Within r²SCAN, barium magnesium silver germanide (Ba$_{2}$MgAg$_{4}$Ge$_{3}$) (P-4m2) is found to have an electric field gradient V$_{zz}$ at Ba of 3.57 ×10²¹ V/m², an EFG asymmetry (Ba) of 0.77, an absolute value of eQV_zz/h at the barium nucleus of 20.4 MHz, a highest-frequency Ba NQR line of 11.2 MHz, an electric field gradient V$_{zz}$ at Mg of 1.23 ×10²¹ V/m² and an EFG asymmetry (Mg) of 0.00.

strontium palladium scandium oxide (Sr$_{2}$PdScO$_{6}$) (P2$_{1}$/c) was studied in r²SCAN, where its electric field gradient V$_{zz}$ at Sr equals -3.37 ×10²¹ V/m², its EFG asymmetry (Sr) equals 0.80, its absolute value of eQV_zz/h at the strontium nucleus equals 24.8 MHz, its highest-frequency Sr NQR line equals 3.91 MHz, its electric field gradient V$_{zz}$ at Sc equals 0.23 ×10²¹ V/m² and its EFG asymmetry (Sc) equals 0.45.

C$_{8}$H$_{5}$F (P2$_{1}$/c) was studied in r²SCAN+rVV10, where its electric field gradient V$_{zz}$ at F equals 26.9 ×10²¹ V/m² and its EFG asymmetry (F) equals 0.19.

Within r²SCAN, the Ca-Y-Ga compound Ca$_{2}$YGa$_{4}$ (Immm) is found to have an electric field gradient V$_{zz}$ at Ca of 0.51 ×10²¹ V/m², an EFG asymmetry (Ca) of 0.96, an absolute value of eQV_zz/h at the calcium nucleus of 0.499 MHz, a highest-frequency Ca NQR line of 0.096 MHz, an electric field gradient V$_{zz}$ at Y of 1.46 ×10²¹ V/m² and an EFG asymmetry (Y) of 0.98.